Computed values

When a MgNi2Si2(100) slab (space group No. 139) (5.7 Å thin film) is calculated with GGA-PBEsol, the γ_surf is 1.56 J/m^2.